Computed values

ωB97M-V/SMD//B3LYP-D4 with no outer waters run on [SiO(H2SiO4)(OH)2]²⁻ in aqueous solution, tetrahedral, singlet, ligand bound by 1 O, protonated at O ×2; ligand, in any protonation state: silicate finished: Wiberg bond order from Si to the ligand's O = 0.65, Wiberg bond order from Si to oxo = 1.10, lowest Wiberg bond order from Si to hydroxide = 0.65, highest Wiberg bond order from Si to hydroxide = 0.69